| Crystal | Symmetry | Theory | Slope of Eg versus pressure [meV/GPa] | Calculated volume deformation potential of the band gap aV [eV] | Bulk modulus (K) [GPa] |
|---|---|---|---|---|---|
| Cu6 S8 W1 Zr1 | #216 | r2SCAN meta-GGA | 16.4 | -0.70 | 42.7 |